Relaxed structures from a DFT study of WCl6 adsorbed on Si-terminated tetragonal WSi2(112) precovered with 7.2 H per nm²

They can include metastable forms and reference structures, such as a clean host or a free molecule. Learned potentials proposed many of the starting structures, and made any amorphous part.

A slab (Cl6H9Si60W25, net moment 1.6 μB), relaxed in rev-vdW-DF2 with the first 48 atoms held:
100
Lattice="12.8777 0 0 -3.2607 9.6582 0 0 0 27.5" pbc="T T F"
Si 3.079 3.092 6
Si 9.518 3.092 6
Si -0.154 6.311 6
Si 6.285 6.311 6
Si 3.051 9.531 6
Si 9.49 9.531 6
Si 5.51 2.3 6.67
Si 11.949 2.3 6.67
Si 2.276 5.519 6.67
Si 8.715 5.519 6.67
Si -0.957 8.739 6.67
Si 5.482 8.739 6.67
W 1.479 1.485 7.322
W 7.918 1.485 7.322
W 4.685 4.705 7.322
W 11.124 4.705 7.322
W 1.451 7.924 7.322
W 7.89 7.924 7.322
Si 3.887 0.671 7.973
Si 10.326 0.671 7.973
Si 0.654 3.89 7.973
Si 7.093 3.89 7.973
Si 3.86 7.109 7.973
Si 10.299 7.109 7.973
Si 3.085 3.098 8.643
Si 9.524 3.098 8.643
Si -0.148 6.317 8.643
Si 6.29 6.317 8.643
Si 3.057 9.537 8.643
Si 9.496 9.537 8.643
W 5.493 2.283 9.294
W 11.932 2.283 9.294
W 2.26 5.503 9.294
W 8.699 5.503 9.294
W -0.973 8.722 9.294
W 5.465 8.722 9.294
Si 1.462 1.468 9.946
Si 7.901 1.468 9.946
Si 4.668 4.688 9.946
Si 11.107 4.688 9.946
Si 1.435 7.907 9.946
Si 7.874 7.907 9.946
Si 3.893 0.676 10.616
Si 10.332 0.676 10.616
Si 0.66 3.896 10.616
Si 7.099 3.896 10.616
Si 3.866 7.115 10.616
Si 10.304 7.115 10.616
W 3.075 3.077 11.29
W 9.52 3.087 11.295
W -0.161 6.308 11.289
W 6.296 6.299 11.282
W 3.041 9.542 11.281
W 9.488 9.53 11.292
Si 5.499 2.293 11.894
Si 11.939 2.299 11.896
Si 2.265 5.517 11.868
Si 8.706 5.515 11.895
Si -0.97 8.735 11.9
Si 5.48 8.74 11.855
Si 1.483 1.463 12.773
Si 7.901 1.455 12.797
Si 4.688 4.677 12.751
Si 11.124 4.677 12.78
Si 1.452 7.895 12.76
Si 7.873 7.875 12.811
W 3.883 7.127 13.138
W 3.904 0.685 13.232
W 10.331 0.68 13.241
W 0.687 3.918 13.24
W 7.105 3.907 13.225
W 10.314 7.125 13.225
Si 3.114 3.047 13.883
Si 9.541 3.046 13.89
Si -0.134 6.257 13.877
Si 6.277 6.253 13.9
Si 3.055 9.458 13.889
Si 9.507 9.473 13.877
Si 2.598 5.396 14.434
Si 5.628 8.594 14.414
Si -0.651 2.108 14.514
Si 5.752 2.132 14.512
Si 8.941 5.356 14.511
Si -0.672 8.532 14.521
H 3.74 0.434 14.96
H 10.342 0.444 14.968
H 0.533 3.641 14.963
H 6.979 3.644 14.954
H 10.213 6.843 14.953
H 5.636 2.122 16.006
H 12.086 2.115 16.005
H 8.798 5.373 16.002
H -0.831 8.551 16.01
Cl 2.339 5.376 16.596
Cl 5.548 8.7 16.577
Cl 2.364 8.566 17.29
Cl 5.504 5.534 17.369
W 3.92 7.053 18.024
Cl 2.781 5.931 19.632
Cl 5.021 8.244 19.613

A slab (Cl6H9Si60W25, net moment 1.6 μB), relaxed in rev-vdW-DF2 with the first 48 atoms held:
100
Lattice="12.8777 0 0 -3.2607 9.6582 0 0 0 27.5" pbc="T T F"
Si 3.079 3.092 6
Si 9.518 3.092 6
Si -0.154 6.311 6
Si 6.285 6.311 6
Si 3.051 9.531 6
Si 9.49 9.531 6
Si 5.51 2.3 6.67
Si 11.949 2.3 6.67
Si 2.276 5.519 6.67
Si 8.715 5.519 6.67
Si -0.957 8.739 6.67
Si 5.482 8.739 6.67
W 1.479 1.485 7.322
W 7.918 1.485 7.322
W 4.685 4.705 7.322
W 11.124 4.705 7.322
W 1.451 7.924 7.322
W 7.89 7.924 7.322
Si 3.887 0.671 7.973
Si 10.326 0.671 7.973
Si 0.654 3.89 7.973
Si 7.093 3.89 7.973
Si 3.86 7.109 7.973
Si 10.299 7.109 7.973
Si 3.085 3.098 8.643
Si 9.524 3.098 8.643
Si -0.148 6.317 8.643
Si 6.29 6.317 8.643
Si 3.057 9.537 8.643
Si 9.496 9.537 8.643
W 5.493 2.283 9.294
W 11.932 2.283 9.294
W 2.26 5.503 9.294
W 8.699 5.503 9.294
W -0.973 8.722 9.294
W 5.465 8.722 9.294
Si 1.462 1.468 9.946
Si 7.901 1.468 9.946
Si 4.668 4.688 9.946
Si 11.107 4.688 9.946
Si 1.435 7.907 9.946
Si 7.874 7.907 9.946
Si 3.893 0.676 10.616
Si 10.332 0.676 10.616
Si 0.66 3.896 10.616
Si 7.099 3.896 10.616
Si 3.866 7.115 10.616
Si 10.304 7.115 10.616
W 3.075 3.077 11.29
W 9.52 3.087 11.294
W -0.161 6.308 11.288
W 6.296 6.299 11.281
W 3.041 9.542 11.28
W 9.488 9.53 11.293
Si 5.499 2.292 11.894
Si 11.939 2.299 11.896
Si 2.266 5.517 11.868
Si 8.706 5.515 11.895
Si -0.97 8.735 11.899
Si 5.479 8.741 11.855
Si 1.483 1.463 12.774
Si 7.9 1.454 12.797
Si 4.687 4.676 12.752
Si 11.124 4.677 12.78
Si 1.451 7.895 12.757
Si 7.873 7.874 12.812
W 3.882 7.127 13.138
W 3.905 0.684 13.233
W 10.331 0.681 13.241
W 0.688 3.918 13.24
W 7.105 3.907 13.225
W 10.315 7.125 13.226
Si 3.114 3.046 13.884
Si 9.541 3.047 13.889
Si 6.275 6.25 13.899
Si -0.133 6.256 13.876
Si 3.057 9.458 13.889
Si 9.506 9.472 13.878
Si 2.599 5.394 14.434
Si 5.635 8.588 14.414
Si -0.65 2.107 14.514
Si 5.752 2.133 14.513
Si 8.941 5.355 14.511
Si -0.672 8.531 14.52
H 3.752 0.427 14.961
H 10.333 0.454 14.97
H 0.531 3.642 14.963
H 6.988 3.637 14.953
H 10.216 6.841 14.953
H 5.64 2.119 16.007
H 12.087 2.116 16.005
H 8.798 5.372 16.002
H -0.825 8.545 16.009
Cl 2.333 5.378 16.595
Cl 5.564 8.685 16.577
Cl 5.52 5.497 17.291
Cl 2.401 8.549 17.362
W 3.962 7.009 18.024
Cl 2.862 5.85 19.634
Cl 5.115 8.152 19.611

A slab (Cl6H9Si60W25, net moment 1.7 μB), relaxed in rev-vdW-DF2 with the first 48 atoms held:
100
Lattice="12.8777 0 0 -3.2607 9.6582 0 0 0 27.5" pbc="T T F"
Si 3.079 3.092 6
Si 9.518 3.092 6
Si -0.154 6.311 6
Si 6.285 6.311 6
Si 3.051 9.531 6
Si 9.49 9.531 6
Si 5.51 2.3 6.67
Si 11.949 2.3 6.67
Si 2.276 5.519 6.67
Si 8.715 5.519 6.67
Si -0.957 8.739 6.67
Si 5.482 8.739 6.67
W 1.479 1.485 7.322
W 7.918 1.485 7.322
W 4.685 4.705 7.322
W 11.124 4.705 7.322
W 1.451 7.924 7.322
W 7.89 7.924 7.322
Si 3.887 0.671 7.973
Si 10.326 0.671 7.973
Si 0.654 3.89 7.973
Si 7.093 3.89 7.973
Si 3.86 7.109 7.973
Si 10.299 7.109 7.973
Si 3.085 3.098 8.643
Si 9.524 3.098 8.643
Si -0.148 6.317 8.643
Si 6.29 6.317 8.643
Si 3.057 9.537 8.643
Si 9.496 9.537 8.643
W 5.493 2.283 9.294
W 11.932 2.283 9.294
W 2.26 5.503 9.294
W 8.699 5.503 9.294
W -0.973 8.722 9.294
W 5.465 8.722 9.294
Si 1.462 1.468 9.946
Si 7.901 1.468 9.946
Si 4.668 4.688 9.946
Si 11.107 4.688 9.946
Si 1.435 7.907 9.946
Si 7.874 7.907 9.946
Si 3.893 0.676 10.616
Si 10.332 0.676 10.616
Si 0.66 3.896 10.616
Si 7.099 3.896 10.616
Si 3.866 7.115 10.616
Si 10.304 7.115 10.616
W 3.079 3.091 11.295
W 9.511 3.104 11.283
W -0.154 6.309 11.291
W 6.279 6.295 11.291
W 3.044 9.524 11.289
W 9.502 9.52 11.284
Si 5.501 2.292 11.899
Si 11.95 2.298 11.885
Si 2.261 5.524 11.867
Si 8.707 5.511 11.893
Si -0.97 8.738 11.897
Si 5.472 8.739 11.865
Si 7.889 7.894 12.749
Si 1.456 1.441 12.815
Si 7.919 1.452 12.761
Si 4.703 4.674 12.769
Si 11.107 4.672 12.793
Si 1.451 7.898 12.784
W 10.344 0.68 13.13
W 3.904 0.686 13.227
W 0.667 3.909 13.238
W 7.118 3.899 13.232
W 3.893 7.137 13.244
W 10.308 7.129 13.227
Si 3.104 3.022 13.882
Si 9.542 3.01 13.891
Si -0.141 6.267 13.88
Si 6.321 6.256 13.896
Si 3.07 9.475 13.885
Si 9.461 9.481 13.895
Si 2.578 5.325 14.423
Si 5.789 8.603 14.429
Si 5.793 2.099 14.522
Si 12.123 2.152 14.508
Si 8.949 5.355 14.507
Si -0.712 8.561 14.514
H 3.809 0.389 14.953
H 0.544 3.645 14.964
H 6.954 3.649 14.959
H 3.811 6.896 14.977
H 10.2 6.86 14.955
H 5.644 2.107 16.013
H 12.029 2.147 16.004
H 8.836 5.343 16.001
H -0.852 8.578 16.005
Cl 2.329 5.371 16.57
Cl 5.635 8.715 16.59
Cl 5.548 5.5 17.22
Cl 2.46 8.554 17.356
W 4.025 7.018 18.01
Cl 2.924 5.836 19.605
Cl 5.184 8.119 19.618

A slab (Cl6H9Si60W25, net moment 1 μB), relaxed in rev-vdW-DF2 with the first 48 atoms held:
100
Lattice="12.8777 0 0 -3.2607 9.6582 0 0 0 27.5" pbc="T T F"
Si 3.079 3.092 6
Si 9.518 3.092 6
Si -0.154 6.311 6
Si 6.285 6.311 6
Si 3.051 9.531 6
Si 9.49 9.531 6
Si 5.51 2.3 6.67
Si 11.949 2.3 6.67
Si 2.276 5.519 6.67
Si 8.715 5.519 6.67
Si -0.957 8.739 6.67
Si 5.482 8.739 6.67
W 1.479 1.485 7.322
W 7.918 1.485 7.322
W 4.685 4.705 7.322
W 11.124 4.705 7.322
W 1.451 7.924 7.322
W 7.89 7.924 7.322
Si 3.887 0.671 7.973
Si 10.326 0.671 7.973
Si 0.654 3.89 7.973
Si 7.093 3.89 7.973
Si 3.86 7.109 7.973
Si 10.299 7.109 7.973
Si 3.085 3.098 8.643
Si 9.524 3.098 8.643
Si -0.148 6.317 8.643
Si 6.29 6.317 8.643
Si 3.057 9.537 8.643
Si 9.496 9.537 8.643
W 5.493 2.283 9.294
W 11.932 2.283 9.294
W 2.26 5.503 9.294
W 8.699 5.503 9.294
W -0.973 8.722 9.294
W 5.465 8.722 9.294
Si 1.462 1.468 9.946
Si 7.901 1.468 9.946
Si 4.668 4.688 9.946
Si 11.107 4.688 9.946
Si 1.435 7.907 9.946
Si 7.874 7.907 9.946
Si 3.893 0.676 10.616
Si 10.332 0.676 10.616
Si 0.66 3.896 10.616
Si 7.099 3.896 10.616
Si 3.866 7.115 10.616
Si 10.304 7.115 10.616
W 3.091 3.096 11.263
W 9.512 3.094 11.287
W -0.163 6.317 11.285
W 6.287 6.309 11.288
W 3.065 9.522 11.277
W 9.481 9.521 11.274
Si 5.507 2.304 11.889
Si 11.937 2.298 11.892
Si 2.278 5.513 11.889
Si 8.705 5.517 11.903
Si -0.962 8.73 11.867
Si 5.471 8.74 11.898
Si 7.899 1.446 12.811
Si 1.467 1.469 12.755
Si 4.656 4.661 12.816
Si 11.142 4.691 12.773
Si 1.433 7.891 12.78
Si 7.892 7.899 12.776
W 3.9 0.684 13.132
W 0.677 3.904 13.127
W 10.353 0.695 13.232
W 7.106 3.902 13.235
W 3.87 7.124 13.226
W 10.328 7.145 13.24
Si 3.054 3.027 13.884
Si 9.544 3.036 13.871
Si 6.304 6.261 13.877
Si 3.025 9.482 13.891
Si 9.502 9.517 13.855
Si -0.135 6.243 13.967
Si -0.775 8.704 14.424
Si -0.642 2.197 14.522
Si 5.663 2.157 14.509
Si 9.015 5.316 14.525
Si 2.369 5.449 14.501
Si 5.73 8.557 14.511
H 3.787 6.841 14.95
H 10.203 0.412 14.957
H 7.012 3.635 14.963
H 10.037 6.938 14.955
H 5.57 2.15 16.006
H 12.115 2.156 16.022
H 2.376 5.341 15.993
H 8.867 5.329 16.015
H 5.591 8.568 16.003
Cl -1.309 9.035 16.59
Cl -0.52 5.747 16.784
Cl 1.789 8.081 16.82
W 0.021 7.552 18.238
Cl -2.024 7.238 19.236
Cl 0.382 9.469 19.449
Cl 1.22 6.223 19.612

A slab (Cl6H9Si60W25, net moment 0.4 μB), relaxed in rev-vdW-DF2 with the first 48 atoms held:
100
Lattice="12.8777 0 0 -3.2607 9.6582 0 0 0 27.5" pbc="T T F"
Si 3.079 3.092 6
Si 9.518 3.092 6
Si -0.154 6.311 6
Si 6.285 6.311 6
Si 3.051 9.531 6
Si 9.49 9.531 6
Si 5.51 2.3 6.67
Si 11.949 2.3 6.67
Si 2.276 5.519 6.67
Si 8.715 5.519 6.67
Si -0.957 8.739 6.67
Si 5.482 8.739 6.67
W 1.479 1.485 7.322
W 7.918 1.485 7.322
W 4.685 4.705 7.322
W 11.124 4.705 7.322
W 1.451 7.924 7.322
W 7.89 7.924 7.322
Si 3.887 0.671 7.973
Si 10.326 0.671 7.973
Si 0.654 3.89 7.973
Si 7.093 3.89 7.973
Si 3.86 7.109 7.973
Si 10.299 7.109 7.973
Si 3.085 3.098 8.643
Si 9.524 3.098 8.643
Si -0.148 6.317 8.643
Si 6.29 6.317 8.643
Si 3.057 9.537 8.643
Si 9.496 9.537 8.643
W 5.493 2.283 9.294
W 11.932 2.283 9.294
W 2.26 5.503 9.294
W 8.699 5.503 9.294
W -0.973 8.722 9.294
W 5.465 8.722 9.294
Si 1.462 1.468 9.946
Si 7.901 1.468 9.946
Si 4.668 4.688 9.946
Si 11.107 4.688 9.946
Si 1.435 7.907 9.946
Si 7.874 7.907 9.946
Si 3.893 0.676 10.616
Si 10.332 0.676 10.616
Si 0.66 3.896 10.616
Si 7.099 3.896 10.616
Si 3.866 7.115 10.616
Si 10.304 7.115 10.616
W 3.092 3.105 11.265
W 9.513 3.087 11.28
W -0.144 6.316 11.266
W 6.28 6.311 11.277
W 3.068 9.523 11.276
W 9.477 9.54 11.272
Si 5.512 2.299 11.893
Si 11.945 2.291 11.886
Si 2.277 5.521 11.892
Si 8.705 5.516 11.892
Si -0.953 8.733 11.884
Si 5.465 8.745 11.904
Si 7.901 1.444 12.821
Si 1.455 1.464 12.786
Si 4.659 4.671 12.8
Si 11.12 4.689 12.754
Si 1.426 7.913 12.813
Si 7.894 7.899 12.78
W 3.894 0.687 13.122
W 0.668 3.905 13.128
W 10.324 7.127 13.138
W 10.361 0.7 13.237
W 7.118 3.907 13.235
W 3.876 7.125 13.231
Si 3.047 3.044 13.882
Si 9.535 3.073 13.874
Si -0.192 6.277 13.887
Si 6.309 6.252 13.862
Si 3.014 9.495 13.941
Si 9.501 9.488 13.888
Si 5.603 2.218 14.502
Si 12.078 2.321 14.515
Si 8.977 5.426 14.524
Si 2.298 5.51 14.505
Si 5.761 8.542 14.511
Si -0.929 8.795 14.501
H 10.081 0.479 14.953
H 6.977 3.62 14.958
H 3.808 6.853 14.958
H 5.433 2.275 15.983
H 11.992 2.256 16.017
H 8.841 5.401 16.022
H 2.258 5.475 16.003
H 5.703 8.48 15.999
H -0.97 8.743 16.004
Cl 2.148 8.885 16.693
Cl 7.956 1.253 17.043
Cl 4.758 7.9 18.381
W 6.611 0.071 18.566
Cl 5.157 1.869 18.622
Cl 1.954 8.543 19.953
Cl 7.819 0.895 20.323

A slab (H9Si60W24), relaxed in rev-vdW-DF2 with the first 48 atoms held:
93
Lattice="12.8777 0 0 -3.2607 9.6582 0 0 0 27.5" pbc="T T F"
Si 3.079 3.092 6
Si 9.518 3.092 6
Si -0.154 6.311 6
Si 6.285 6.311 6
Si 3.051 9.531 6
Si 9.49 9.531 6
Si 5.51 2.3 6.67
Si 11.949 2.3 6.67
Si 2.276 5.519 6.67
Si 8.715 5.519 6.67
Si -0.957 8.739 6.67
Si 5.482 8.739 6.67
W 1.479 1.485 7.322
W 7.918 1.485 7.322
W 4.685 4.705 7.322
W 11.124 4.705 7.322
W 1.451 7.924 7.322
W 7.89 7.924 7.322
Si 3.887 0.671 7.973
Si 10.326 0.671 7.973
Si 0.654 3.89 7.973
Si 7.093 3.89 7.973
Si 3.86 7.109 7.973
Si 10.299 7.109 7.973
Si 3.085 3.098 8.643
Si 9.524 3.098 8.643
Si -0.148 6.317 8.643
Si 6.29 6.317 8.643
Si 3.057 9.537 8.643
Si 9.496 9.537 8.643
W 5.493 2.283 9.294
W 11.932 2.283 9.294
W 2.26 5.503 9.294
W 8.699 5.503 9.294
W -0.973 8.722 9.294
W 5.465 8.722 9.294
Si 1.462 1.468 9.946
Si 7.901 1.468 9.946
Si 4.668 4.688 9.946
Si 11.107 4.688 9.946
Si 1.435 7.907 9.946
Si 7.874 7.907 9.946
Si 3.893 0.676 10.616
Si 10.332 0.676 10.616
Si 0.66 3.896 10.616
Si 7.099 3.896 10.616
Si 3.866 7.115 10.616
Si 10.304 7.115 10.616
W 3.075 3.088 11.334
W 9.511 3.096 11.296
W -0.16 6.304 11.303
W 6.274 6.293 11.305
W 3.047 9.522 11.302
W 9.492 9.519 11.297
Si 2.23 5.557 11.822
Si 5.501 2.282 11.901
Si 11.942 2.297 11.881
Si 8.708 5.511 11.89
Si -0.965 8.73 11.891
Si 5.47 8.739 11.879
Si 7.929 1.46 12.74
Si 4.746 4.655 12.692
Si 7.898 7.885 12.739
Si 1.447 1.431 12.768
Si 11.116 4.682 12.785
Si 1.447 7.895 12.774
W 3.907 0.673 13.236
W 10.347 0.695 13.171
W 7.12 3.902 13.239
W 3.899 7.148 13.232
W 10.308 7.131 13.228
W 0.662 3.902 13.255
Si 9.546 3.026 13.892
Si 6.329 6.242 13.908
Si -0.143 6.276 13.902
Si 3.076 9.475 13.885
Si 9.482 9.479 13.897
Si 3.067 2.909 13.951
Si 2.733 5.192 14.167
Si 5.865 8.573 14.376
Si -0.717 2.131 14.514
Si 5.848 2.074 14.522
Si 8.992 5.334 14.507
Si -0.744 8.571 14.515
H 3.894 0.282 14.946
H 7.02 3.62 14.967
H 0.587 3.66 14.988
H 3.545 6.598 14.97
H 10.198 6.877 14.958
H 5.675 2.085 16.012
H 12.035 2.13 16.009
H 8.868 5.327 16.002
H -0.89 8.6 16.007
